Simulation summary

PBEsol+DMFT predicts that F₃Li₃MoS₃ in R3, no. 146 has a long-time d-shell moment in the paramagnet (maximum over sites) of 0.000 Bohr magnetons and a max. d-shell μ_inst of 1.727 Bohr magnetons.